Ta5BGe3 in P63/mcm, neutral C interstitial, 36-atom cell, from the pure elements by MACE-MPA-0 (machine-learned potential) -> defect formation energy 2.2 eV